[DFT-r2SCAN] cubic Co5PtS8 in F-43m: Co RMS displacement per axis at 0 K = 0.039 Å, Pt RMS displacement per axis at 0 K = 0.032 Å, S RMS displacement per axis at 0 K = 0.046 Å
[DFT-r2SCAN] SrCaGa2N2 in P4mm: Sr RMS displacement per axis at 0 K = 0.038 Å, Ca RMS displacement per axis at 0 K = 0.050 Å, Ga RMS displacement per axis at 0 K = 0.048 Å, N RMS displacement per axis at 0 K = 0.060 Å
[DFT-r2SCAN] spinel zinc indium sulfide: Zn RMS displacement per axis at 0 K = 0.048 Å, In RMS displacement per axis at 0 K = 0.040 Å, S RMS displacement per axis at 0 K = 0.050 Å
[DFT-r2SCAN] tetragonal potassium azide: K RMS displacement per axis at 0 K = 0.064 Å, N RMS displacement per axis at 0 K = 0.076 Å
[DFT-r2SCAN] rhombohedral lithium tungstate (Li2WO4) in R-3: Li RMS displacement per axis at 0 K = 0.083 Å, W RMS displacement per axis at 0 K = 0.034 Å, O RMS displacement per axis at 0 K = 0.063 Å
[r2SCAN+U] ilmenite-type MnNiO3 in R-3: Ni RMS displacement per axis at 0 K = 0.038 Å, Mn RMS displacement per axis at 0 K = 0.033 Å, O RMS displacement per axis at 0 K = 0.050 Å
[DFT-r2SCAN] monoclinic KO3PdPr in C2/m: K RMS displacement per axis at 0 K = 0.058 Å, Pr RMS displacement per axis at 0 K = 0.033 Å, Pd RMS displacement per axis at 0 K = 0.033 Å, O RMS displacement per axis at 0 K = 0.059 Å
[r2SCAN+rVV10] monoclinic AgGaMgSe3 in Cm: Ag RMS displacement per axis at 0 K = 0.056 Å, Mg RMS displacement per axis at 0 K = 0.062 Å, Ga RMS displacement per axis at 0 K = 0.046 Å, Se RMS displacement per axis at 0 K = 0.046 Å
[DFT-r2SCAN] Zr5CuSn3 in P63/mcm: Zr RMS displacement per axis at 0 K = 0.038 Å, Cu RMS displacement per axis at 0 K = 0.052 Å, Sn RMS displacement per axis at 0 K = 0.036 Å
[DFT-r2SCAN] rhombohedral S3SeZn4 in R3m: Zn RMS displacement per axis at 0 K = 0.047 Å, Se RMS displacement per axis at 0 K = 0.041 Å, S RMS displacement per axis at 0 K = 0.049 Å
[r2SCAN+U] Mg2MnO4 in P4122: Mg RMS displacement per axis at 0 K = 0.048 Å, Mn RMS displacement per axis at 0 K = 0.034 Å, O RMS displacement per axis at 0 K = 0.051 Å
[r2SCAN+rVV10] Li2BeSiTe4 in I-4: Li RMS displacement per axis at 0 K = 0.096 Å, Be RMS displacement per axis at 0 K = 0.073 Å, Si RMS displacement per axis at 0 K = 0.051 Å, Te RMS displacement per axis at 0 K = 0.043 Å
[DFT-r2SCAN] Ca6FeN5 in P63/mcm: Ca RMS displacement per axis at 0 K = 0.049 Å, Fe RMS displacement per axis at 0 K = 0.041 Å, N RMS displacement per axis at 0 K = 0.064 Å
[r2SCAN+U] trigonal Mn4Nb2O9 in P-3c1: Mn RMS displacement per axis at 0 K = 0.045 Å, Nb RMS displacement per axis at 0 K = 0.034 Å, O RMS displacement per axis at 0 K = 0.057 Å
[r2SCAN+rVV10] K3CuS2 in R-3c: K RMS displacement per axis at 0 K = 0.067 Å, Cu RMS displacement per axis at 0 K = 0.054 Å, S RMS displacement per axis at 0 K = 0.063 Å
[DFT-r2SCAN] BaAl2Ti2O8 in P-3: Ba RMS displacement per axis at 0 K = 0.042 Å, Al RMS displacement per axis at 0 K = 0.046 Å, Ti RMS displacement per axis at 0 K = 0.041 Å, O RMS displacement per axis at 0 K = 0.064 Å